{"formula": "antiperovskite Sr3SnO", "sg": "Pm-3m", "xc": "SevenNet-0 (machine-learned potential)", "highest Γ-point phonon frequency of the simulation cell [1/cm]": 244.3}
{"formula": "ScAlSi", "sg": "I4_1md, No. 109", "xc": "vdW-DF-cx", "density of electronic states g(E) within roughly 0.2 eV on either side of the Fermi level [states/eV per atom]": 0.213}
{"formula": "SrCa5S2Se4", "sg": "C2/m", "xc": "revTPSS", "remark": "doubtful", "CBM effective mass [m₀]": 0.39}
{"formula": "AgSb2Sn", "sg": "P4mm, No. 99", "xc": "r2SCAN-L", "ΔHf [eV atom⁻¹]": 0.29}
{"formula": "Cs3RbNa2Sb2", "sg": "P3m1, No. 156", "xc": "r²SCAN", "remark": "doubtful", "direction-averaged hole mass mh (harmonic mean) [m₀]": 0.939}
{"formula": "BaAlGaSe4", "sg": "Ama2, No. 40", "case": "+3% uniaxial strain along [001], other dimensions held", "xc": "HSE06", "calculated direct gap Eg,dir [eV]": 3.490}
{"formula": "NbNi4Ga", "sg": "C2/m", "case": "+1% biaxial strain in the (010) plane", "xc": "r²SCAN", "length of lattice vector a [angstrom]": 8.353, "b-axis lattice constant [angstrom]": 3.400, "lattice constant c [angstrom]": 5.465, "ρ_calc [g/cm^3]": 8.991, "mean nearest-neighbour distance [angstrom]": 2.526, "shortest Ni nearest-neighbour distance [angstrom]": 2.513}
{"formula": "Ga3AlAsN3", "sg": "Pm, No. 6", "xc": "r²SCAN", "ρ_calc [g/cm^3]": 5.347, "mean nearest-neighbour distance [angstrom]": 2.008, "length of lattice vector a [angstrom]": 5.859, "b-axis lattice constant [angstrom]": 3.349, "lattice constant c [angstrom]": 5.899, "lattice angle β of the conventional cell [deg]": 108.7}
{"formula": "Mg2PbO4", "sg": "Fd-3m", "xc": "v2-sregTM", "direction-averaged hole mass mh (harmonic mean) [m₀]": 0.500}
{"formula": "SrPdH4", "sg": "Immm, No. 71", "xc": "r²SCAN", "distance from hydrogen to the furthest atom in its first coordination sphere [angstrom]": 1.632}
{"formula": "Sr4S3Se", "sg": "Pm-3m, No. 221", "xc": "r²SCAN", "direction-averaged hole mass mh (harmonic mean) [m₀]": 0.527}
{"formula": "ScInZr2B4", "sg": "Cmmm, No. 65", "xc": "HISS", "calculated E_gap [eV]": 0.00}
{"formula": "LiTaO3", "sg": "Cmmm", "experimental value": "LiTaO3 (R3c): band gap 4.7 eV", "xc": "HSE06", "calculated E_gap [eV]": 3.84}
{"formula": "FrKBr2", "sg": "R-3m, No. 166", "case": "on the lattice of FrKI2", "xc": "HSE06", "lowest zone-centre optic mode frequency (negative when imaginary) [1/cm]": 27.46}
{"formula": "ScGaN2", "sg": "R-3m", "case": "+2% uniaxial strain along [0001], other dimensions held", "xc": "r²SCAN", "strain energy per atom [meV atom⁻¹]": 5.591, "stress along the uniaxial loading direction (positive for tension) [GPa]": 8.735}
{"formula": "BNbO4", "sg": "F-43m, No. 216", "xc": "HSE06", "calculated direct gap Eg,dir [eV]": 6.331}